r2SCAN meta-GGA run on Li₃AuSe₂ (Ibam), 197Au Mössbauer effect finished: quadrupole splitting (Au) = -4.86 mm/s, field gradient Vzz (Au) = -45.1 ×10²¹ V/m², field gradient's asymmetry (Au) = 0.31
r2SCAN meta-GGA run on La₂Rh₃Ir₂B₄ (Fmmm), 193Ir Mössbauer effect finished: quadrupole splitting (Ir) = 2.60 mm/s, field gradient Vzz (Ir) = 16.7 ×10²¹ V/m², field gradient's asymmetry (Ir) = 0.19
r2SCAN meta-GGA run on Sc₃IrGe₃ (Cmcm), 193Ir Mössbauer effect finished: quadrupole splitting (Ir) = 1.58 mm/s, field gradient Vzz (Ir) = 9.79 ×10²¹ V/m², field gradient's asymmetry (Ir) = 0.53
r2SCAN meta-GGA run on Y₃Ni₂IrIn₃ (P6̄2m), 193Ir Mössbauer effect finished: quadrupole splitting (Ir) = 2.01 mm/s, field gradient Vzz (Ir) = 13.1 ×10²¹ V/m², field gradient's asymmetry (Ir) = 0.00
r2SCAN meta-GGA run on FrIrTeO₆ (Imma), 193Ir Mössbauer effect finished: quadrupole splitting (Ir) = -4.91 mm/s, field gradient Vzz (Ir) = -30.9 ×10²¹ V/m², field gradient's asymmetry (Ir) = 0.43
r2SCAN meta-GGA run on Pt₃Cu₆Au (P2₁/m), 197Au Mössbauer effect finished: quadrupole splitting (Au) = 0.59 mm/s, field gradient Vzz (Au) = 5.56 ×10²¹ V/m², field gradient's asymmetry (Au) = 0.10
r2SCAN meta-GGA run on ScAuAl₄Ge₂ (R3̄m), 197Au Mössbauer effect finished: quadrupole splitting (Au) = 0.93 mm/s, field gradient Vzz (Au) = 8.73 ×10²¹ V/m², field gradient's asymmetry (Au) = 0.00
r2SCAN meta-GGA run on Ti₂AuO (Cmcm), 197Au Mössbauer effect finished: quadrupole splitting (Au) = 2.37 mm/s, field gradient Vzz (Au) = 22.1 ×10²¹ V/m², field gradient's asymmetry (Au) = 0.28
r2SCAN meta-GGA run on Au₂InSb (P6̄m2), 197Au Mössbauer effect finished: quadrupole splitting (Au) = -1.34 mm/s, field gradient Vzz (Au) = -12.6 ×10²¹ V/m², field gradient's asymmetry (Au) = 0.00
r2SCAN meta-GGA run on Pd₃Cu₆Au (P2₁/m), 197Au Mössbauer effect finished: quadrupole splitting (Au) = 0.35 mm/s, field gradient Vzz (Au) = 3.31 ×10²¹ V/m², field gradient's asymmetry (Au) = 0.20
r2SCAN meta-GGA run on BaMg₂Au₂Sn₂ (R3̄m), 197Au Mössbauer effect finished: quadrupole splitting (Au) = 1.91 mm/s, field gradient Vzz (Au) = 18.0 ×10²¹ V/m², field gradient's asymmetry (Au) = 0.00
r2SCAN meta-GGA run on CaIrGaAl3 (Pmma), 193Ir Mössbauer spectrum finished: quadrupole splitting (Ir) = 1.11 mm/s, field gradient Vzz (Ir) = 6.86 ×10²¹ V/m², field gradient's asymmetry (Ir) = 0.53
r2SCAN meta-GGA run on LaYPdAu (Amm2), 197Au Mössbauer effect finished: quadrupole splitting (Au) = 1.98 mm/s, field gradient Vzz (Au) = 18.6 ×10²¹ V/m², field gradient's asymmetry (Au) = 0.11
r2SCAN meta-GGA run on Y₆IrSi₂ (P6̄2m), 193Ir Mössbauer effect finished: quadrupole splitting (Ir) = 2.11 mm/s, field gradient Vzz (Ir) = 13.7 ×10²¹ V/m², field gradient's asymmetry (Ir) = 0.00
r2SCAN+rVV10 run on Cs2AuICl6 (I4/mmm), 197Au Mössbauer spectrum finished: quadrupole splitting (Au) = -3.10 mm/s, field gradient Vzz (Au) = -29.3 ×10²¹ V/m², field gradient's asymmetry (Au) = 0.00
r2SCAN meta-GGA run on TaVMn2Ir2Al2 (P-4m2), 193Ir Mössbauer spectrum finished: quadrupole splitting (Ir) = -0.09 mm/s, field gradient Vzz (Ir) = -0.57 ×10²¹ V/m², field gradient's asymmetry (Ir) = 0.70
r2SCAN meta-GGA run on LaAu₃Sc₄O₁₂ (Im3̄), 197Au Mössbauer effect finished: quadrupole splitting (Au) = 0.98 mm/s, field gradient Vzz (Au) = 8.01 ×10²¹ V/m², field gradient's asymmetry (Au) = 0.99
r2SCAN meta-GGA run on BaIrPdIn2 (P4/nmm), 193Ir Mössbauer spectrum finished: quadrupole splitting (Ir) = -1.54 mm/s, field gradient Vzz (Ir) = -10.0 ×10²¹ V/m², field gradient's asymmetry (Ir) = 0.00
r2SCAN meta-GGA run on ZrAuZn (P6₃/mmc), 197Au Mössbauer effect finished: quadrupole splitting (Au) = 2.96 mm/s, field gradient Vzz (Au) = 27.9 ×10²¹ V/m², field gradient's asymmetry (Au) = 0.00
r2SCAN+rVV10 run on AuBS₂ (C2/c), 197Au Mössbauer effect finished: quadrupole splitting (Au) = -4.64 mm/s, field gradient Vzz (Au) = -43.7 ×10²¹ V/m², field gradient's asymmetry (Au) = 0.07
r2SCAN meta-GGA run on SrYAu2 (P4/mmm), 197Au Mössbauer spectrum finished: quadrupole splitting (Au) = -0.53 mm/s, field gradient Vzz (Au) = -5.02 ×10²¹ V/m², field gradient's asymmetry (Au) = 0.00
r2SCAN meta-GGA run on Ti₃Ru₂Au (P4/mmm), 197Au Mössbauer effect finished: quadrupole splitting (Au) = -0.27 mm/s, field gradient Vzz (Au) = -2.56 ×10²¹ V/m², field gradient's asymmetry (Au) = 0.00
r2SCAN meta-GGA run on Ti6IrIn (Pm-3), 193Ir Mössbauer spectrum finished: quadrupole splitting (Ir) = -0.02 mm/s, field gradient Vzz (Ir) = -0.128 ×10²¹ V/m², field gradient's asymmetry (Ir) = 0.00
r2SCAN meta-GGA run on Ca₅Au (Pnma), 197Au Mössbauer effect finished: quadrupole splitting (Au) = -1.71 mm/s, field gradient Vzz (Au) = -15.3 ×10²¹ V/m², field gradient's asymmetry (Au) = 0.56
r2SCAN meta-GGA run on Sc2AuSi (Amm2), 197Au Mössbauer spectrum finished: quadrupole splitting (Au) = 1.66 mm/s, field gradient Vzz (Au) = 14.7 ×10²¹ V/m², field gradient's asymmetry (Au) = 0.64
r2SCAN meta-GGA run on Co₂IrPd (P4/mmm), 193Ir Mössbauer effect finished: quadrupole splitting (Ir) = 0.38 mm/s, field gradient Vzz (Ir) = 2.44 ×10²¹ V/m², field gradient's asymmetry (Ir) = 0.00
r2SCAN meta-GGA run on CeAuN (P4/nmm), 197Au Mössbauer effect finished: quadrupole splitting (Au) = 1.40 mm/s, field gradient Vzz (Au) = 13.2 ×10²¹ V/m², field gradient's asymmetry (Au) = 0.00
r2SCAN meta-GGA run on MnPt₂Au (I4/mmm), 197Au Mössbauer effect finished: quadrupole splitting (Au) = -1.22 mm/s, field gradient Vzz (Au) = -11.5 ×10²¹ V/m², field gradient's asymmetry (Au) = 0.00
r2SCAN meta-GGA run on Pt₆AuZn₅ (Immm), 197Au Mössbauer effect finished: quadrupole splitting (Au) = -0.86 mm/s, field gradient Vzz (Au) = -8.05 ×10²¹ V/m², field gradient's asymmetry (Au) = 0.12
r2SCAN meta-GGA run on La₈CoIr₂ (C2/m), 193Ir Mössbauer effect finished: quadrupole splitting (Ir) = -5.32 mm/s, field gradient Vzz (Ir) = -34.4 ×10²¹ V/m², field gradient's asymmetry (Ir) = 0.13
r2SCAN meta-GGA run on Sc₃Ir₂Si₄ (C2/m), 193Ir Mössbauer effect finished: quadrupole splitting (Ir) = 2.81 mm/s, field gradient Vzz (Ir) = 16.0 ×10²¹ V/m², field gradient's asymmetry (Ir) = 0.95
r2SCAN meta-GGA run on La₅AuSn₃ (P6₃/mcm), 197Au Mössbauer effect finished: quadrupole splitting (Au) = -0.21 mm/s, field gradient Vzz (Au) = -1.98 ×10²¹ V/m², field gradient's asymmetry (Au) = 0.00